Computed values

gaseous TaF4Cl⁺, doublet, cation of: chlorotetrafluorotantalum by ωB97X-D3(BJ) -> ∠(F–Ta–F)_max 118 °
gaseous TaPhF4, name: tetrafluoro(phenyl)tantalum by ωB97X-D3(BJ) -> ∠(F–Ta–F)_max 179 °